DFT results

crystal, symmetry, functional, result
L12 Pd3Sn, Pm-3m, r2SCAN meta-GGA, formation energy -0.50 eV per atom
RbLiSe, P4/nmm, DFT (PBE), volume 27.2 Å³ per atom